Simulation summary

r2SCAN+rVV10 with HSE06 band edges predicts that Pnma SrHfO3(010) on P3121 Te(10-10) has a VBO (film − the substrate) of -2.50 eV and a CBO (film − the substrate) of 2.83 eV.
r2SCAN+rVV10 with HSE06 band edges predicts that the Sr3SiO(100)/cubic ZrO2(110) heterojunction has a VBO (film − the substrate) of 4.00 eV and a CBO (film − the substrate) of -0.31 eV.
r2SCAN+rVV10 with HSE06 band edges gives the Ag2SiS3(10-1)/Ag2MoO4(111) heterojunction a VBO (film − the substrate) of -0.30 eV and a CBO (film − the substrate) of -1.29 eV.
HSE06 predicts that the AlInAs2(112) [zincblende (110)]/ZnGeAs2(110) heterojunction, coincidence cell 2 (remark: not checked against measurements) has a VBO (film − the substrate) of -0.17 eV and a CBO (film − the substrate) of 0.20 eV.
r2SCAN+rVV10 with HSE06 band edges predicts that the cubic GaN(110)/Rb2P3(001) heterojunction has a VBO (film − the substrate) of -2.95 eV and a CBO (film − the substrate) of -1.30 eV.
r2SCAN+rVV10 with HSE06 band edges predicts that the InPS4(100)/Pb2ZrTiO6(110) [perovskite (100)] heterojunction has a VBO (film − the substrate) of -1.47 eV.
r2SCAN+rVV10 with HSE06 band edges predicts that the CuCl(110)/Ga2AsP(100) [zincblende (110)] heterojunction, coincidence cell 3 (remark: this method missed its lab check) has a VBO (film − the substrate) of -0.21 eV and a CBO (film − the substrate) of 0.40 eV.
r2SCAN+rVV10 with HSE06 band edges predicts that F-43m CdTe(110) on P-4m2 InGaSb2(112) [zincblende (110)], fit 2 (remark: not checked against measurements) has a VBO (film − the substrate) of -0.82 eV and a CBO (film − the substrate) of 0.36 eV.